DFT results

## 4H-SiC (P6₃mc), B_{Si}-Cᵢ complex, 4H polytype, charge +1, on the Si site with 4 C at 1.88 to 1.89 Å, atom: B with 3 C at 1.46 to 1.57 Å, part of the defect
r2SCAN ΔSCF results
remark: such values missed their lab check, which had only other elements
B 1s XPS chemical shift vs. B on the Si site (q = -1): 0.75 eV
B 1s BE shift due to initial-state effects, relative to the B-on-Si defect at q = -1: 0.45 eV
final-state contribution to the B 1s core-level shift relative to B on the Si site in charge state -1: 0.30 eV